Simulation summary

[harmonic transition-state theory on RPBE//rev-vdW-DF2] splitting of chemisorbed Ru(C6H6) into a ruthenium adatom and adsorbed C6H6 on Ru(10-15): log10 of the forward rate constant in s⁻¹ at 200 °C = 0.7, log10 of the forward rate constant in s⁻¹ at 300 °C = 2.7, log10 of the forward rate constant in s⁻¹ at 400 °C = 4.1, log10 of the reverse rate coefficient in s⁻¹ per surface site at 300 °C, for unit coverages of the reacting species = 5.2
[dielectric-dependent range-separated hybrid r2SCAN] free-standing h-BN monolayer with an Pt adatom (remark: such values missed their lab check): E(+/0) - E_VBM = 1.20 eV, ε(+1/0) − E_vac = -6.65 eV, acceptor ionization energy (0/-) = 5.39 eV, ε(0/-1) − E_vac = -2.46 eV
[non-spin-polarized r2SCAN+rVV10//rev-vdW-DF2 in VASP] reaction NH3* + I* → NH2* + HI* on TiN(100) (remark: the same calculation in rev-vdW-DF2 missed its lab check; these minima needn't be the lowest): activation barrier of the forward step, referenced to the local minimum just before the saddle point = 2.506 eV, barrier of the reverse reaction from the nearest minimum on the product side of the transition state = 0.006 eV
[r2SCAN+rVV10] amorphous SiO2 surface with an OH density of 4.1 nm⁻², WCl5 adsorbed, 1.45 nm² cell (remark: not checked against measurements; one patch of a glass that a learned potential made; the slab has a lower form): E_ads of the molecule (negative = bound) = -1.17 eV
[rev-vdW-DF2] pristine anatase TiO2(101), ordered monolayer of the sulfonic acid C6H6O3S (R-SO3H → RSO3* + H*, R = phenyl, H* on a surface anion), 5.17 molecules per nm², 2 per cell (remark: this kind of calculation missed its lab check; such changes were mostly too negative): ΔWF upon coating (vacuum-level offset, band bending not included) = -1.35 eV
[r2SCAN-D4/SMD//B3LYP-D4] aqueous silicon nitride etch step in which water breaks the Si-N bond of the model cluster Si(NH2)2(OH)-NHSiH3 with the help of ethylene diamine, 3 further explicit waters, etchant at 1 mol/L, associative path (remark: this method missed its lab check; the change with temperature is unreliable; ωB97M-V's Si-N barriers are far below those from measured etch rates): log10 of the pseudo-first-order Eyring rate constant per bond in s⁻¹ at 80 °C and 1 mol/L etchant = 4.0
[r2SCAN meta-GGA] Si (space group Fd-3m, no. 227), in shear on (110) along [1-10], other stresses relaxed: strain normal to the shear plane at 42% shear strain = -10.1 %
[DFT (PBEsol)] WSi2, [1-10]-oriented step edge on the (110) face, C11b structure, unreconstructed, one layer high, from the vicinal (2 2 -1) surface with terraces 15.6 Å wide, second lowest-energy edge termination in PBEsol at midway chemical potentials, whose least coordinated atom is Si with 5 neighbours, stoichiometric (remark: such dipoles came out smaller than the few measured ones): step dipole moment per repeat unit (positive when it reduces the work function) = -0.215 D
[rev-vdW-DF2 on r2SCAN+rVV10 geometries] low-k organosilicate glass (SiCOH) with a 2:3 CH3:Si ratio (Si27C18O45H54 supercell), reaction Si-O + H2O → Si-OH + H-O of one molecule with one Si-O bond, at one 1.63 Å bond picked for a low transition state, with the attacked Si bonded to 4 O, and the leaving O to 2 Si at an angle of 126° to the bond (remark: barely checked against measurements; the glass is a bond-switching model; probably about 0.2 eV too low, to judge by coupled cluster on molecules): energy of the activated complex relative to the free gas and the bare glass = 0.86 eV, barrier height from the molecule's lowest-energy configuration adjacent to the bond = 1.28 eV
[r2SCAN ΔSCF] amorphous InGaZnO4 of low density (5.24 g/cm³), O atom (of a hydroxyl; neighbours Ga at 1.95 Å (which has 5 O), In at 2.28 Å (6 O); H at 0.964 Å; 0.96 Å from the defect) at interstitial H (charge -1; as a hydroxyl; nearest metals Ga at 2.4 Å, Zn at 2.8 Å, In at 2.9 Å, Ga at 3.0 Å and Ga at 3.2 Å) (remark: a learned potential made the glass; it may ionize in a larger cell; metals trap two of the electrons, and in HSE06 such forms are almost never as stable as charge +1; includes a lasting rearrangement of the glass; without the cell's charged background, about 0.2 eV higher per unit of positive charge): O 1s chemical shift in binding energy, referenced to the average of all O sites in the defect-free film = 1.25 eV
[r2SCAN molecular dynamics] graphite(0001), one impact of a neutral 36 eV Ar atom, incident along the normal, on a line that passes 0.08 Å from C at the top and 1.36 Å from C at the top, slab at 0 K (remark: one trajectory, not a mean): maximum Ar penetration depth (measured from the highest target atom, negative above it) = -0.38 Å, closest-approach distance r_min of the projectile to any carbon atom = 1.37 Å, largest kinetic energy acquired by a recoiling C atom of the target = 7.64 eV
[r2SCAN meta-GGA] interstitially incorporated N2 molecule in amorphous gallium-zinc oxide (Ga:Zn molar ratio of 1:2), at a site beside a void where it rests at charge 0 as an N2 molecule, with N bonded to no metal, and N bonded to no metal, Fermi level at the conduction band minimum, against N2 gas (remark: a learned potential made the glass; not checked against measurements; without dispersion; one site in one model): energy of formation for charge state 0 = 0.18 eV
[RPBE//rev-vdW-DF2] the reaction SiClI* → SiCl* + I* on Si-terminated C54-TiSi2(111): forward activation barrier from the adsorbed reactant = 0.55 eV
[DFT-LDA] SrTiO3 (perovskite), (001) film clamped to the lattice of SrNbO3, space group Ima2, pseudocubic axes a ≤ b, single domain at 0 K and fixed strain (remark: the same calculation in r2SCAN+rVV10 missed its lab check; the cell is polar, so this may be a frozen ferroelectric's response; omits the quantum motion that keeps real SrTiO3 non-polar): lowest principal static k-value = 33.0, second-largest principal static dielectric constant = 58.3, largest principal zero-frequency dielectric constant = 65.1
[r2SCAN meta-GGA] alpha-Al2O3 (space group R-3c), C on O's site, charge -1, C2 symmetry: average C–Al bond length over 2 bonds to the defect C = 1.880 Å, net spin magnetic moment = 1 Bohr magnetons
[DFT (PBEsol)] zinc-blende-type AlN alloyed with Mg and Si at cation fractions of 8.33% and 8.33%, respectively, stress-free, one quasi-random Al40Mg4Si4N48 cell (remark: the same calculation in HSE06 missed its lab check): calculated bandgap (counting any defect levels) = 2.31 eV
[B2GP-PLYP-D3(BJ)//ωB97X-D3(BJ)] gas-phase dissociative electron attachment e⁻ + BCl3(SMe2) → BCl2(SMe2)⁻ (as loosely held pieces) + Cl (remark: not checked against measurements): 0 K thermochemical threshold energy = 3.67 eV
[HSE06 hybrid DFT] beta-Si3N4, V_N, charge 0, spin 1/2, on the N site with 3 Si at a mean 1.73 Å, about Cs symmetry, nucleus: Si with 3 N at 1.75 to 1.77 Å, 2.99 Å from the atom with the most spin (remark: the isotropic part lacks core polarization): ²⁹Si Fermi contact term = -75.8 MHz, ²⁹Si dipolar hyperfine coupling T (A∥ = a_iso + 2T) = -9.70 MHz
[PBE0-D3(BJ)//ωB97X-D3(BJ)] gas-phase dissociative ionization e⁻ + LaEtCl2 → LaCl2⁺ + C2H5 + 2 e⁻ (remark: not checked against measurements): 0 K thermochemical threshold energy = 8.57 eV
[RPBE] Ru-on-Si substitutional defect at a C11b MoSi2 (112)/[1-10] symmetric tilt boundary, 1.22 solute atoms per nm² (remark: not checked against measurements): segregation energy from the same sort of site in bulk MoSi2 (negative if bound) at the most stable site = -2.42 eV
[r2SCAN-D4//ωB97X-D3(BJ)] gas-phase dissociative ionization e⁻ + HfEtCl2 → HfCl2⁺ + C2H5 + 2 e⁻ (remark: not checked against measurements): 0 K thermochemical threshold energy = 10.28 eV
[HSE06 (partly with r2SCAN force constants) + T-matrix and Boltzmann transport] zinc-blende GaSb (space group F-43m, no. 216), B_Sb, charge -2, no free-carrier scattering, 1e20 defects/cm³ (remark: the same calculation in r2SCAN missed its lab check on dopants that give free carriers): mean rate of pure mass-difference scattering of phonons by defects at 0.5 THz = 0.039 ns⁻¹, mean rate of pure mass-difference scattering of phonons by defects at 1 THz = 0.64 ns⁻¹, mean rate of pure mass-difference scattering of phonons by defects at 1.5 THz = 5.3 ns⁻¹, mean rate of pure mass-difference scattering of phonons by defects at 2 THz = 24 ns⁻¹, mean rate of pure mass-difference scattering of phonons by defects at 3 THz = 56 ns⁻¹
[HSE06 on r2SCAN geometries] amorphous In-Ga-Zn oxide (In:Ga:Zn = 2:1:1), In atom (neighbours O at 2.04, 2.13, 2.22, 2.25 and 2.34 Å; nearest metal Zn at 3.11 Å; 4.52 Å from the defect) at an O vacancy (charge +1; the missing O was bonded to 2 In and 2 Zn; nearest metals Zn at 1.8 Å, Zn at 1.9 Å, In at 2.0 Å, In at 2.4 Å and Ga at 3.7 Å) (remark: not checked against measurements; a learned potential made the glass; it may ionize in a larger cell; this method's Ga and In couplings were 30 to 70% too small in two measured radicals; the isotropic part lacks core polarization; this form is never the stable one in HSE06): isotropic hyperfine parameter a for In-115 = 327 MHz, smallest-magnitude principal value of the ¹¹⁵In hyperfine tensor = 321 MHz, ¹¹⁵In hyperfine coupling tensor principal component (intermediate in magnitude) = 321 MHz, largest-magnitude principal value of the ¹¹⁵In hyperfine tensor = 339 MHz
[transition-state theory on rev-vdW-DF2//r2SCAN+rVV10] clean (-111) facet of m-HfO2, etch step CF3I(g) → CF3 (on 1 Hf and 1 O) + I (on 2 Hf) (CF3I breaking its C-I bond), 1.31 nm² cell (remark: not checked against measurements): log10 of the rate in s⁻¹ at which a free site reacts over the barrier with the gas at 1 Torr, 25 °C = -20.6, log10 of the rate in s⁻¹ at which a free site reacts over the barrier with the gas at 1 Torr, 250 °C = -11.3, log10 of the rate in s⁻¹ at which a free site reacts over the barrier with the gas at 1 Torr, 600 °C = -6.1, log10 of the kinetic constant in s⁻¹ for the adsorbed molecule passing over the barrier at 25 °C = -17.2, log10 of the kinetic constant in s⁻¹ for the adsorbed molecule passing over the barrier at 250 °C = -4.3, log10 of the kinetic constant in s⁻¹ for the adsorbed molecule passing over the barrier at 600 °C = 2.5